Simulation summary

* MgScIr2Ga2, (11-20) slab, about 9 Å thick, with indium in place of the outermost gallium: HISS calculated E_gap 0.00 eV
* GdCu2In, (110) slab, about 9 Å thick, with titanium in place of the outermost gadolinium: HSE06 calculated E_gap 0.00 eV
* Cs2AgIrCl6 (Fm-3m): PBEsol calculated E_gap 0.45 eV
* MgCd2HgTe4 (R3m), (11-20) surface, 9.2 Å film: HSE06 calculated E_gap 2.06 eV
* Ir3Rh5 (P4/mmm), (110) surface, film thickness 7.6 Å: r2SCAN calculated E_gap 0.00 eV
* ZnCd4S2Te3 (Cm): PBE0 calculated E_gap 1.56 eV
* TaPtS2Se2 (Cm), two-dimensional (2D) nanosheet, 4 layers thick: HSE12s calculated E_gap 0.00 eV
* Rb3KThSe4 (P1): HSE06 calculated E_gap 2.44 eV
* Ga2AlAs3 (P31m), (10-10) surface, film thickness 18.0 Å: PBEsol calculated E_gap 1.03 eV
* YRuCo2Ga4 (R-3m), (10-10) surface, film thickness 3.5 Å: HSE06 calculated E_gap 0.00 eV
* In2SnSe (I-42d), (110) surface, film thickness 4.5 Å: HSE06 calculated E_gap 1.60 eV
* Ba2PbPdO4 (I4/mmm): r2SCAN calculated E_gap 0.00 eV
* CsLiHgSe2 (I-4m2): HSE06 calculated E_gap 1.77 eV
* NbRh3Co3Al (Amm2): PBEsol calculated E_gap 0.00 eV
* LaInOSe2 (Aem2), (110) surface, 7.9 Å film: HSE06 calculated E_gap 2.34 eV
* Ca2RuCuZn6 (C2/m): HSE06 calculated E_gap 0.00 eV